Simulation summary

formula	symmetry	case	theory	remark	result
Be2SnSiAs4	C2	interstitial H	r²SCAN+rVV10, against HSE06's band edges	-	defect's deepest level, from the nearer band edge 0.75 eV; defect's donor level, below the conduction-band bottom 0.82 eV; defect's acceptor level, above the valence-band top 0.75 eV; formation energy of interstitial H⁺ at the valence-band top 1.28 eV
monoclinic SrPb₂NdGaTi₃O₁₂	P2₁	Al_Ti	r²SCAN, against HSE06's band edges	4f levels left out	defect's deepest level, from the nearer band edge 0.54 eV; dopant acceptor level above the valence-band top 0.54 eV